Ti4MnPd15 [P4/mmm]
functional: DFT-r2SCAN
plasma frequency: 3.05 eV
rms Fermi velocity: 4.96 ×10⁵ m/s
resistivity times mean free path: 29.3 ×10⁻¹⁶ Ω m²
lowest plasma frequency: 2.37 eV
highest plasma frequency: 3.34 eV
resistivity times mean free path along best axis: 24.5 ×10⁻¹⁶ Ω m²

PtAu2Zn [P4mm]
functional: DFT-r2SCAN
plasma frequency: 7.46 eV
rms Fermi velocity: 11.0 ×10⁵ m/s
resistivity times mean free path: 10.1 ×10⁻¹⁶ Ω m²
lowest plasma frequency: 7.23 eV
highest plasma frequency: 7.89 eV
resistivity times mean free path along best axis: 9.82 ×10⁻¹⁶ Ω m²

Ti4Nb2In3C3 [C2/c, no. 15]
functional: DFT-r2SCAN
plasma frequency: 2.49 eV
rms Fermi velocity: 2.92 ×10⁵ m/s
resistivity times mean free path: 25.4 ×10⁻¹⁶ Ω m²
lowest plasma frequency: 2.00 eV
highest plasma frequency: 2.71 eV
resistivity times mean free path along best axis: 21.6 ×10⁻¹⁶ Ω m²

Sc2Pt9Au [P4/mmm, no. 123]
functional: DFT-r2SCAN
plasma frequency: 4.66 eV
rms Fermi velocity: 3.91 ×10⁵ m/s
resistivity times mean free path: 10.2 ×10⁻¹⁶ Ω m²
lowest plasma frequency: 3.38 eV
highest plasma frequency: 5.18 eV
resistivity times mean free path along best axis: 8.67 ×10⁻¹⁶ Ω m²

Sc6MoBi2 [P-62m]
functional: DFT-r2SCAN
plasma frequency: 1.04 eV
rms Fermi velocity: 1.75 ×10⁵ m/s
resistivity times mean free path: 85.6 ×10⁻¹⁶ Ω m²
lowest plasma frequency: 0.78 eV
highest plasma frequency: 1.15 eV
resistivity times mean free path along best axis: 70.6 ×10⁻¹⁶ Ω m²

Ca3Rh4Ge4 [I-43m, no. 217]
functional: DFT-r2SCAN
plasma frequency: 2.61 eV
rms Fermi velocity: 3.57 ×10⁵ m/s
resistivity times mean free path: 27.7 ×10⁻¹⁶ Ω m²

NaSi17 type-II silicon clathrate
functional: DFT-r2SCAN
plasma frequency: 1.45 eV
rms Fermi velocity: 3.59 ×10⁵ m/s
resistivity times mean free path: 88.5 ×10⁻¹⁶ Ω m²

Pt2AuBi8 [C2/m, no. 12]
functional: r²SCAN+rVV10
plasma frequency: 4.58 eV
rms Fermi velocity: 7.01 ×10⁵ m/s
resistivity times mean free path: 17.9 ×10⁻¹⁶ Ω m²
lowest plasma frequency: 4.19 eV
highest plasma frequency: 4.79 eV
resistivity times mean free path along best axis: 16.6 ×10⁻¹⁶ Ω m²

Ti3CSe3 [P21/m, no. 11]
functional: DFT-r2SCAN
plasma frequency: 1.78 eV
rms Fermi velocity: 2.76 ×10⁵ m/s
resistivity times mean free path: 47.0 ×10⁻¹⁶ Ω m²
lowest plasma frequency: 0.53 eV
highest plasma frequency: 2.91 eV
resistivity times mean free path along best axis: 18.2 ×10⁻¹⁶ Ω m²

Ti3Pd2Pt3 [Immm, no. 71]
functional: DFT-r2SCAN
plasma frequency: 3.33 eV
rms Fermi velocity: 3.03 ×10⁵ m/s
resistivity times mean free path: 15.8 ×10⁻¹⁶ Ω m²
lowest plasma frequency: 1.37 eV
highest plasma frequency: 4.97 eV
resistivity times mean free path along best axis: 7.73 ×10⁻¹⁶ Ω m²

LuNiGe [Pnma, no. 62]
functional: DFT-r2SCAN
plasma frequency: 3.80 eV
rms Fermi velocity: 4.51 ×10⁵ m/s
resistivity times mean free path: 16.2 ×10⁻¹⁶ Ω m²
lowest plasma frequency: 3.25 eV
highest plasma frequency: 4.63 eV
resistivity times mean free path along best axis: 10.5 ×10⁻¹⁶ Ω m²

LaCuAsF [P4/nmm]
functional: DFT-r2SCAN
plasma frequency: 0.55 eV
rms Fermi velocity: 2.37 ×10⁵ m/s
resistivity times mean free path: 418 ×10⁻¹⁶ Ω m²
lowest plasma frequency: 0.22 eV
highest plasma frequency: 0.66 eV
resistivity times mean free path along best axis: 302 ×10⁻¹⁶ Ω m²

LaCe2Ge [P21/m, no. 11]
functional: DFT-r2SCAN
plasma frequency: 1.14 eV
rms Fermi velocity: 1.07 ×10⁵ m/s
resistivity times mean free path: 44.7 ×10⁻¹⁶ Ω m²
lowest plasma frequency: 0.81 eV
highest plasma frequency: 1.41 eV
resistivity times mean free path along best axis: 30.4 ×10⁻¹⁶ Ω m²

Zr2SiAsS2 [P-4m2, no. 115]
functional: DFT-r2SCAN
plasma frequency: 4.08 eV
rms Fermi velocity: 5.90 ×10⁵ m/s
resistivity times mean free path: 20.6 ×10⁻¹⁶ Ω m²
lowest plasma frequency: 1.24 eV
highest plasma frequency: 4.92 eV
resistivity times mean free path along best axis: 14.7 ×10⁻¹⁶ Ω m²

MnPt5As [P4/mmm, no. 123]
functional: DFT-r2SCAN
plasma frequency: 4.89 eV
rms Fermi velocity: 6.19 ×10⁵ m/s
resistivity times mean free path: 14.2 ×10⁻¹⁶ Ω m²
lowest plasma frequency: 4.81 eV
highest plasma frequency: 5.04 eV
resistivity times mean free path along best axis: 13.9 ×10⁻¹⁶ Ω m²

Ca7Al13 [P-3m1, no. 164]
functional: DFT-r2SCAN
plasma frequency: 3.45 eV
rms Fermi velocity: 4.70 ×10⁵ m/s
resistivity times mean free path: 21.6 ×10⁻¹⁶ Ω m²
lowest plasma frequency: 2.06 eV
highest plasma frequency: 3.97 eV
resistivity times mean free path along best axis: 17.1 ×10⁻¹⁶ Ω m²